Computed values

r2SCAN+rVV10 run on ordered HfTe0.25Se1.75 (P3m1, no. 156) finished: crystal density = 7.39 g cm⁻³, decomposition energy ΔE_d (compound minus competing phases) = 6 meV per atom, cohesive energy = 5.48 eV atom⁻¹
DFT-r2SCAN run on Tc23Ti3Si3 (R3m, no. 160) finished: magnetic moment = 0.0 μB/atom
r2SCAN+rVV10 run on TlPtSb (100) surface (F-43m, no. 216) finished: work function Φ = 4.2 eV
DFT-r2SCAN run on LiSb3O8 (Immm), (100) surface finished: E_surf = 0.5 J/m²
HSE06+D3 run on CaSrSeS (R3m, no. 160) finished: calculated bandgap energy = 3.0 eV
DFT-r2SCAN run on Ba2PbMoO6 (Cmc21) finished: average volume per atom = 21 Å3/atom
DFT-r2SCAN run on Zr3NaN4 (R-3m, no. 166) finished: crystal density = 5.76 g cm⁻³, decomposition energy ΔE_d (compound minus competing phases) = 23 meV per atom, cohesive energy = 6.33 eV atom⁻¹, total density of states (TDOS) at E_F = 0.17 per eV per atom
DFT-r2SCAN run on GaInCs2Se4 (C2, no. 5) finished: crystal density = 4.32 g cm⁻³, decomposition energy ΔE_d (compound minus competing phases) = 34 meV per atom, cohesive energy = 3.23 eV atom⁻¹
DFT-r2SCAN run on Ga2ZnGeAs4 (I-4, no. 82) finished: crystal density = 5.29 g cm⁻³, decomposition energy ΔE_d (compound minus competing phases) = 8 meV per atom, cohesive energy = 3.15 eV atom⁻¹
DFT (LDA) run on SnPdSc (F-43m, no. 216) finished: ΔH_f = -0.9 eV atom⁻¹
DFT-r2SCAN run on 3R-silver indium oxide finished: energy cost of the most favourable interchange of two atoms of different species = 3.83 eV
DFT-r2SCAN run on Ti2Al18Ga4NiMg2Na2O41 (C2/m, no. 12) finished: ΔH_f = -3.0 eV atom⁻¹
DFT-r2SCAN run on ε-bismuth trioxide (Pccn, no. 56) finished: weighted surface energy γ̄ (Wulff shape) = 0.28 J/m², relative area of the most exposed facet family in the Wulff construction = 72 %, flatness of the Wulff construction = 2.27
r2SCAN+rVV10 run on TbYSb2 (R-3m) finished: average volume per atom = 30 Å3/atom
TASK run on Os2GaAl3 (C2) finished: calculated bandgap energy = 0.7 eV
a fit to the RPA's screening (on r2SCAN's bands) run on Sn5O6 (P21/c) finished: range-separation parameter μ = 1.25 Å⁻¹
the study of adsorption in HSE06 (starting from r2SCAN+rVV10's structures) run on SnZrNa2Te4 (10-1) surface (P2/c, no. 13), slab: large finished: ΔE_ads(CO) at the HSE06 level = -0.63 eV
DFT-r2SCAN run on Zr3TiC4 (R-3m) finished: average volume per atom = 12 Å3/atom
DFT-r2SCAN run on B2AsP (P3m1, no. 156) finished: ΔH_f = -0.3 eV atom⁻¹
DFT-r2SCAN run on W7TiAs2 (Pmma, no. 51) finished: average volume per atom = 16 Å3/atom
DFT-r2SCAN run on AcCu8In7O16 (P2/m), (010) surface finished: E_surf = 0.8 J/m²
DFT-r2SCAN run on NbKN2 (Pna2_1, no. 33), He_i defect finished: single-atom helium binding energy in the host = -0.56 eV, effective volume of one added helium atom = 5.2 Å3, change in the cell's net magnetic moment due to a single helium interstitial = 0.00 μ_B
DFT-r2SCAN run on W5TcAs12 (P1) finished: ΔH_f = -0.1 eV atom⁻¹
r2SCAN+rVV10 run on CdNa2Te2 (Ibam, no. 72), neutral V_Cd defect finished: net moment change per monovacancy (ΔM_vac) = 0.00 μ_B